First-principles data

Within DFT-r2SCAN, tetragonal Tl4PbBi3 in P4/mmm is found to have a volume per atom of 31 Å³ per atom.

Within BEEF-vdW, monoclinic Ag2Hg2GaAsSe6 in Cm is found to have a volume per atom of 28 Å³ per atom.

Within Boltzmann equation in r2SCAN, orthorhombic vanadium monoxide (VO) in Pmmn (temperature: 300) is found to have a mean relative phonon linewidth at 300 K (BTE, r2SCAN) of 0.68 % and a fractional contribution of intermode tunnelling to κph at T = 300 K from the phonon Boltzmann equation in r2SCAN of 0.32 %.

In2Se3 in P63mc (carriers: both) was studied in HSE06 with spin-orbit coupling where it matters, over all directions, where its electron band mass equals 0.37 m0. Measurements on In2Se3 (phase not stated) find an electron mass of 0.24 m_e.

The (103) surface of tetragonal PbTh2O2 in I4/mmm was studied in DFT-r2SCAN, where its work function equals 2.9 eV.

Within DFT-HSE06, hexagonal RaNiO3 in P6_3/mmc is found to have a calculated band gap of 3.3 eV.

rhombohedral LiRuO3 in R3c was studied in DFT-r2SCAN, where its frequency of the lowest Γ-point optical mode equals 194 cm-1.

orthorhombic Mg2ZnO3 in Immm was studied in DD-RSH-CAM with spin-orbit coupling, where its calculated Eg^dir − Eg (DD-RSH-CAM) equals 0.41 eV.